First-principles data

* tetragonal SrCrCuAs2 (strontium chromium copper arsenide) (space group I-4m2, no. 119): DFT-r2SCAN electrons per atom (filled shells, Cr 3d) 5.0, band centre from the Fermi level (filled shells, Cr 3d) -2.10 eV, electrons per atom (filled shells, Cu 3d) 9.7, band centre from the Fermi level (filled shells, Cu 3d) -3.12 eV, electrons per atom (filled shells, As 4s) 1.7, band centre from the Fermi level (filled shells, As 4s) -11.30 eV
* cubic PrCu3Ru4O12 (praseodymium copper ruthenium oxide) (space group Im-3, no. 204): r²SCAN+U states at the Fermi level per eV per atom of its element (Pr 5d) 0.059, states at the Fermi level per eV per atom of its element (Cu 3d) 0.040, states at the Fermi level per eV per atom of its element (Ru 4d) 0.98, states at the Fermi level per eV per atom of its element (O 2p) 0.11
* monoclinic C16H16N2O4Se (space group C2/c, no. 15): r²SCAN+rVV10 mean electron effective mass 27.00 m_e
* tetragonal Sr4SnSe5 (strontium tin selenide) (space group I4, no. 79), 119Sn Mössbauer parameters: r²SCAN+rVV10 isomer shift against CaSnO3 or SnO2 (Sn) 3.79 mm/s, quadrupole splitting (Sn) 0.97 mm/s, field gradient Vzz (Sn) -11.7 ×10²¹ V/m², field gradient's asymmetry (Sn) 0.00
* Cu2AsS4 (space group I-42m): DFT-r2SCAN interband ε2 (3 eV) 3.8, interband ε2 (5 eV) 5.1
* tetragonal intermetallic SrZn2InAl (space group I4mm, no. 107): DFT-r2SCAN states at the Fermi level per eV per atom of its element (Sr 4d) 0.44, states at the Fermi level per eV per atom of its element (Zn 3d) 0.010, states at the Fermi level per eV per atom of its element (In 5s) 0.039, states at the Fermi level per eV per atom of its element (In 5p) 0.54, states at the Fermi level per eV per atom of its element (Al 3p) 0.38
* tetragonal TlLaCr2O8 (thallium lanthanum chromium oxide) (space group P4/nnc, no. 126): DFT-r2SCAN mean Bader basin volume (Tl) 30.3 Å³, mean Bader basin volume (La) 18.0 Å³, mean Bader basin volume (Cr) 7.0 Å³, mean Bader basin volume (O) 15.2 Å³
* cubic MnSc2S4 (manganese scandium sulfide) (space group Fd-3m, no. 227): DFT-r2SCAN gap slope with pressure -33.6 meV/GPa, calculated gap slope with log volume 2.57 eV, calculated least direct gap slope with log volume 2.57 eV, log moment slope with log volume 0.08, hydrostatic bulk modulus 76.5 GPa